Computed values

Q: What does B2GP-PLYP-D3(BJ)//ωB97X-D3(BJ) give for gaseous Mo(C2H4)⁺ (sextet, cation of: (ethylene)molybdenum)?
A: The quartet-state electronic energy with respect to the sextet state is 0.53 eV.

Q: What does HSE06-D3(BJ)//r2SCAN+rVV10 give for the reaction Ga(HCOO)2* + F* + HCOOH(g) → Ga(HCOO)3* + HF(g) at a top Ga atom (originally bonded to 3 F and 2 O) on fluorinated (010)-oriented beta-phase Ga$_2$O$_3$, fluorine areal density 11.6×10¹⁴ cm⁻² (1.37 nm^2 surface supercell) (remark: not checked against measurements; a state may be metastable; the surface is metastable, as it has a lower form)?
A: The energy of reaction for ligand uptake is 0.12 eV.

Task: estimate the HSE06 result for O$_\text{i}$ in alpha-Al$_2$O$_3$ (#167) (charge +1, spin 1/2, about C1 symmetry, nucleus: O with 4 Al at 1.87 to 2.03 Å, 3.47 Å from the atom with the most spin).
Answer: isotropic hyperfine interaction with the oxygen-17 nucleus -6.26 MHz, axial component of the ¹⁷O hyperfine tensor, (A∥ − A$_{iso}$)/2 -3.69 MHz, eQV_zz/h at the ¹⁷O nucleus 2.29 MHz, nuclear quadrupole coupling asymmetry η 0.74, net unpaired spin inside the atomic Voronoi polyhedron 0.020 electrons and N$_s$↑ − N$_s$↓ in the atom's PAW sphere 0.001 electrons

Q: What does r²SCAN give for a Zn atom (bonded to 4 O; 3.16 Å from the defect) at interstitial H (charge -1; as a hydroxyl; nearest metals Zn at 2.4 Å, In at 2.7 Å, In at 2.8 Å, Ga at 2.8 Å and Ga at 3.0 Å) in a-InGaZnO (In:Ga:Zn = 1:3:2) (remark: such values missed their lab check; a learned potential made the glass; it may ionize in a larger cell; metals trap two of the electrons, and in HSE06 such forms are almost never as stable as charge +1; the sign means little, as η is near 1)?
A: The nuclear quadrupole coupling constant C_Q of ⁶⁷Zn is 20.4 MHz and the asymmetry parameter of the nuclear quadrupole interaction is 0.93.

Q: What does PBE0-D3(BJ) give for the gas-phase reaction ZnMe2(PH3) → ZnMe2 + PH3 (remark: not checked against measurements; a ligand is only loosely held)?
A: The bond dissociation enthalpy at 298 K is 8.9 kJ mol⁻¹ and the entropy of reaction, ΔS$_{rxn}$ (T = 298 K, P = 1 bar) is 93 J/(mol K).

Q: What does a collision-limit estimate on CCSD(T)//PBE0-D3(BJ) give for the gas-phase reaction GaH2Ph → GaH2 + Ph (remark: not checked against measurements)?
A: The maximum possible log10 k∞ at 200 °C, k∞ in s⁻¹ is -22.4, the maximum possible log10 k∞ at 300 °C, k∞ in s⁻¹ is -15.3 and the maximum possible log10 k∞ at 400 °C, k∞ in s⁻¹ is -10.3.

Q: What does r²SCAN give for F$_\text{i}$ in ferroelectric orthorhombic HfO$_2$ (in the lowest-energy configuration along its migration path) (remark: not checked against measurements)?
A: The min eig(P$_{ij}$), elastic dipole tensor, q = -1, E$_F$ − E$_{VBM}$ = 0 (positive for expansion) is 2.5 eV, the median eigenvalue of P$_{ij}$ for q = -1 and E$_F$ = E$_v$ (positive = lattice expansion) is 7.1 eV and the largest principal value of the elastic dipole tensor in charge state -1 with the Fermi level at the VBM (positive for lattice expansion) is 16.8 eV.

Q: What does binary-encounter-Bethe (BEB) theory on Hartree-Fock orbitals with an ωB97M-V threshold give for gaseous Sc(vinyl)Cl2 (name: dichloro(vinyl)scandium) (remark: not checked against measurements; Hartree-Fock's electronic state may differ from DFT's)?
A: The peak electron-impact TICS is 14.1 Å² and the electron energy at the peak of the ionisation cross section is 71 eV.

Task: estimate the HSE06 on r2SCAN geometries result for an In atom (bonded to 6 O at 2.09 to 2.52 Å) in amorphous In-Zn oxide (In:Zn = 5:1) (defect-free, quenched sample 1) (remark: such values missed their lab check, which had only other elements; a learned potential made the glass).
Answer: C_Q (e²qQ/h) of ¹¹⁵In 335 MHz

Task: estimate the CCSD(T)//ωB97X-D3(BJ) result for the gas-phase dissociative ionization e⁻ + Si(NMe2)(OH) → Si(NMe2)⁺ + OH + 2 e⁻ (remark: not checked against measurements).
Answer: 0 K thermochemical limit for the reaction 11.54 eV

Task: estimate the ωB97M-V/SMD//B3LYP-D4 result for the scission of the Si-N bond of Si(NH$_2$)$_3$-N(SiH$_3$)$_2$ (a Si3N4 model cluster) by HF$_2$⁻ in aqueous solution (3 extra explicit H2O, [etchant] = 1 M, associative pathway) (remark: this method missed its lab check; the change with temperature is unreliable; probably overstates the barrier, as another protonated group would leave first; ωB97M-V's Si-N barriers are far below those from measured etch rates).
Answer: Δ‡G at 80 °C (greatest increase from the reactants or any preceding local minimum) 88.3 kJ mol⁻¹ and log10 of the pseudo-first-order Eyring rate constant per bond in s⁻¹ at 80 °C and 1 mol/L etchant -0.2

Q: What does ωB97M-V with measured sublimation enthalpies and rev-vdW-DF2's formation energy of the solid give for the reaction Ru(CO)5(g) + 2 [Al(CH3)2Cl]2(g) → RuAl2(s) + 2 Al(CH3)Cl2(g) + 5 CO(g) + 6 CH3(g) (remark: this method missed its lab check)?
A: The heat of reaction at 298 K (ΔH) is 13.04 eV.

Q: What does HSE06 give for a dangling bond on an N atom bonded to two Si atoms close to the interface of nitrided SiO$_2$ with Si(110) (depth in Si = 0.2 Å, relative to interface 2) (remark: one site in one model; the defect moves or rebonds away from this site; this method failed its lab check)?
A: The (+1/0) charge transition level above the Si VBM is 0.59 eV.

Q: What does ωB97M-V//ωB97X-D3(BJ) give for the gas-phase dissociation SnH2(SiH3) → SnH(SiH3) + H (remark: not checked against measurements)?
A: The bond dissociation energy at 0 K is 2.15 eV.

Task: estimate the r²SCAN result for an ordered alloy with Sn on 1 of 8 Si sites in Si (#227) (Si$_7$Sn (P$\bar{4}$3m), uncharged cell, pure shear stress on (111) along [11$\bar{2}$], other stresses zero).
Answer: deformation energy (1.4% strain in shear) 0.7 meV atom⁻¹, deformation energy (3.5% strain in shear) 4.2 meV atom⁻¹, deformation energy (7% strain in shear) 16.3 meV atom⁻¹, deformation energy (10.5% strain in shear) 35.3 meV atom⁻¹, deformation energy (14% strain in shear) 59.8 meV atom⁻¹ and deformation energy (17.5% strain in shear) 88.7 meV atom⁻¹

Task: estimate the LDA result for layered hexagonal (held flat) Al0.75Sc0.25N with Ga on 16.7% of the cation sites (clamped to the wurtzite phase's (0001) plane at -1% biaxial strain, one quasi-random Al28Sc12Ga8N48 cell) (remark: not checked against measurements).
Answer: a 3.175 angstrom and unit-cell parameter c 4.546 angstrom